First-principles data

TiW4 (R-3m) / PET-OMat-S (machine-learned potential) / volume: 16.1 Å³ per atom
Ge2Si (P-3m1) / SCAN / calculated electronic band gap: 0.38 eV
Ca2ZnMoO6 (I4/m) / LDA (VWN) / calculated smallest direct gap: 2.168 eV
ordered Sn2.5Ge0.5C2 (R3m) / r2SCAN+rVV10 / density of electronic states g(E) within roughly 0.2 eV on either side of the Fermi level: 0.190 states/eV per atom
MoSi2C3 (P63mc) / PET-OMat-S (machine-learned potential) / min. optical phonon freq. at Γ (imag. as negative): 63.39 1/cm
ordered Ta0.5Nb0.5Co2 (R-3m) / GGA-PBEsol / density of electronic states g(E) within roughly 0.4 eV on either side of the Fermi level: 1.460 states/eV per atom / near-EF spin polarization: -4.37 % / largest local magnetic moment (spin contribution): 0.194 Bohr magnetons
LuPb2AsO6 (P4/mmm) / GGA-PBEsol / formation energy from the elements: -1.64 eV/atom
GeSi4C5 (R3m) / WC / density of electronic states g(E) within roughly 0.2 eV on either side of the Fermi level: 0.172 states/eV per atom